Simulation summary

Within r²SCAN, Pd$_{3}$ScS$_{4}$ (space group Pm-3n) is found to have a field gradient Vzz (Sc) of 0.00 ×10²¹ V/m², a field gradient Vzz (S) of -7.10 ×10²¹ V/m², a field gradient's asymmetry (S) of 0.00, a quadrupole coupling size (S) of 11.9 MHz and a highest NQR line (S) of 5.96 MHz. Within r²SCAN, intermetallic TmCu₄Al₈ (space group I4/mmm, No. 139) is found to have a mean Bader charge (Tm) of 1.40 e, a mean Bader charge (Cu) of -1.53 e and a mean Bader charge (Al) of 0.59 e. Within r²SCAN, SrCaAu$_{2}$In$_{4}$ (space group Amm2) is found to have a plasma frequency of 4.24 eV, a rms Fermi velocity of 7.61 ×10⁵ m/s, a resistivity times mean free path of 22.4 ×10⁻¹⁶ Ω m², a lowest plasma frequency of 3.86 eV, a highest plasma frequency of 4.82 eV and a resistivity times mean free path along best axis of 17.6 ×10⁻¹⁶ Ω m². NH$_{4}$Gd(C$_{2}$O$_{4}$)$_{2}$·H$_{2}$O (space group P2/c) was studied in r2SCAN+rVV10, where its volume equals 10.4 Å³ per atom.